Calculated properties

Crystal & Symmetry & System & Method & Remark & Substitution energy [eV] \\
\hline
monoclinic Ga$_{7}$P$_{2}$As$_{2}$Sb$_{3}$ & No. 8 & Se$_{Sb}$ (site 1 of 3), sublattice concentration 1/9 & PET-OMAD-S (machine-learned potential) & - & -0.75 \\
Ti4InC2P & P-6m2 & Ta substituting for Ti (site 2 of 2), 1 in 16 & HSE06 & - & 0.20 \\
monoclinic In$_{4}$Ga$_{3}$P$_{3}$As$_{4}$ & No. 8 & Sn$_{In}$ (next to 3 As and 1 P), sublattice concentration 1/12 & r2SCAN & doubtful & 1.01 \\
hexagonal BaPt$_{4}$In$_{6}$ & No. 187 & Pb$_{In}$ (12-fold site), sublattice concentration 1/18 & TM & doubtful: it includes the strain energy of another functional's geometry & 0.58 \\